First-principles data

At the r2SCAN+D3(BJ)-ATM level, the (100) surface of Ag2InGaTe4 in I-42m (9.4 Å film) shows an IP of 4.91 eV.
According to r²SCAN, a (11-20) slab of CuSbSn in P3m1 (10.1 Å film) has a specific surface energy of 0.60 J/m2.
According to r²SCAN, a (110) slab of AgMgY2 in P4/mmm (7.8 Å film) has an average DOS within approximately ±0.2 eV of the Fermi level of 1.184 states/eV per atom.
According to HSE06, Ag7Cu2 in P-1 (remark: doubtful: it includes the strain energy of another functional's geometry) has a ΔE_f of 0.07 eV per atom.
At the SOGGA level, an iron substitutional on manganese in Heusler Co2GeMn (1 in 8) shows an average DOS within approximately ±0.4 eV of the Fermi level of 0.414 states/eV per atom, a total spin magnetic moment of the cell of 41 Bohr magnetons and a highest spin moment of any atom of 3.056 Bohr magnetons.
According to HSE06, a (110) slab of CuNiTe in F-43m (10.2 Å film) has an average DOS within approximately ±0.2 eV of the Fermi level of 0.330 states/eV per atom.
At the HSE12s level, the (110) surface of CuPtSb in Cmce (9.8 Å film) shows an average DOS within approximately ±0.2 eV of the Fermi level of 0.347 states/eV per atom.
According to r2SCAN+rVV10, I substituting for Te in TlSe-type InGaTe2 in I4/mcm (1 in 16) has a calculated ε(lowest unoccupied) − ε(highest occupied) of 0.000 eV.
According to LDA, the neutral antimony vacancy in ordered GaAs0.6Sb0.4 in I-4m2 (30-atom cell, from the pure elements) has a formation energy of 2.75 eV.
According to MS-PBEl, the neutral niobium vacancy in Nb2PdS6 in C2/m (27-atom cell, from the pure elements) (remark: doubtful: it includes the strain energy of another functional's geometry) has a formation energy of 6.32 eV.
According to r2SCAN+D4, a selenium substitutional on bromine in BBr2O3RbZn2 in R32 (1 in 8) has a ΔE_sub of 2.92 eV.
According to HSE06, a (110) slab of BaH4Mg in Cmcm (7.9 Å film) has a slab thickness between the outermost nuclei of 6.999 Å and a shortest nearest-neighbor distance of 1.859 Å.
At the GGA-PBEsol level, AlFe2Zr in Immm shows a volume per atom of 13.4 Å³ per atom.
At the HSEsol level, a sulfur substitutional on tellurium in Cd3HgSe2Te2 in Cmm2 (1 in 8) shows a calculated width of the largest electronic gap close to E_F of 0.876 eV and a calculated ε(lowest unoccupied) − ε(highest occupied) of 0.876 eV.
According to SevenNet-l3i5 (machine-learned potential), Ga2MnRhRu2 in C2/m (remark: not the ground state) has a Hill-averaged shear modulus G_H of 51.31 GPa, a polycrystalline Young's modulus (Hill) of 142.4 GPa, an ω_max(Γ) of the simulation cell of 225.8 cm-1, a mixing energy relative to MnRh3Ga2 and MnRu3Ga2 in the Cmmm structure of -7.508 meV atom⁻¹, a Poisson's ratio ν_H in the Hill approximation of 0.387 and a longitudinal wave speed c_L in a polycrystal of 5.280 km s⁻¹.
According to WC, a (001) slab of Pt8W in I4/mmm (5.8 Å film) has an average DOS within approximately ±0.2 eV of the Fermi level of 1.089 states/eV per atom.
According to r²SCAN, Rb2SSe2 in Cmc21 has a bulk modulus B_0 of 14 GPa.
According to PET-OMAD-S (machine-learned potential), NaTaN2 in I-42d has a ΔE_f of -0.96 eV per atom.
At the HSE06 level, neutral antisite indium on the gold sublattice in Au2InSr in P63/mmc (32-atom cell, from the pure elements) (remark: doubtful: it includes the strain energy of another functional's geometry) shows a formation energy of 0.47 eV.
At the r2SCAN+rVV10 level, a (010) slab of AlCoCu2 in C2/m (4.0 Å film) shows a total magnetic moment per atom of 0.47 Bohr magnetons per atom.
According to r²SCAN, La2SSe5Yb2 in Cm has a Hill-averaged shear modulus G_H of 30.17 GPa, a polycrystalline Young's modulus (Hill) of 78.97 GPa, a mixing energy relative to LaYbS3 and LaYbSe3 in the Cmcm structure of 13.46 meV atom⁻¹, a Poisson's ratio ν_H in the Hill approximation of 0.309, a longitudinal wave speed c_L in a polycrystal of 4.057 km s⁻¹ and a polycrystalline transverse sound velocity of 2.134 km s⁻¹.
According to r²SCAN, a (110) slab of Al4Cu3Mn in P4/mmm (4.1 Å film) has a work function Φ of 4.37 eV.
At the PBEsol+DMFT level, neutral antisite gallium on the manganese sublattice in Co3Ga2Mn in Cmmm (24-atom cell) shows a highest long-lived on-site d-electron moment in the paramagnetic (PM) phase of 3.448 Bohr magnetons and a max. instantaneous d moment of 3.627 Bohr magnetons.
At the LDA level, MgAl2Se4 in R-3m shows a volume per atom of 23.2 Å³ per atom.
At the r²SCAN level, a (0001) slab of BaMg3 in P63/mmc (5.4 Å film) shows a calculated band-gap energy of 0.00 eV.
According to GGA-PBEsol, an antimony substitutional on tellurium (site 3 of 3) in Pb6SeTe5 in Pmmm (1 in 10) has a calculated ε(lowest unoccupied) − ε(highest occupied) of 0.000 eV.
At the HSE06 level, a neutral native yttrium interstitial in Al3Y3Zn2 in Cmcm (48-atom cell, from the pure elements) (remark: doubtful: it includes the strain energy of another functional's geometry) shows a formation energy of 2.12 eV.
At the HSE06 level, neutral interstitial oxygen in C6Ta3WZr2 in P-3m1 (36-atom cell) shows an average DOS within approximately ±0.4 eV of the Fermi level of 0.232 states/eV per atom.
At the r²SCAN level, a neutral Al vacancy (site 4 of 5) in Ga2Al5As4Sb3 in R3m (42-atom cell) (remark: doubtful: the moment doesn't fit the electron count, so bands are partly filled on this k-mesh) shows a total spin magnetic moment of the cell of 2.108 Bohr magnetons and a highest spin moment of any atom of 0.264 Bohr magnetons.
At the PET-MAD-S 1.6 (machine-learned potential) level, neutral antisite copper on the yttrium sublattice in CuPt2Y in P4/mmm (32-atom cell, from the pure elements) shows a formation energy of 3.04 eV.
At the r2SCAN+rVV10 level, a (110) slab of Ga4MnRu5 in P4/mmm (8.4 Å film) (remark: doubtful) shows a calculated band-gap energy of 0.00 eV.
According to r2SCAN+D3(BJ)+SOC, an iodine substitutional on tellurium in Sb2Se2Te in R3m (1 in 7) (remark: doubtful: it includes the strain energy of another functional's geometry) has a ΔE_sub of 0.04 eV.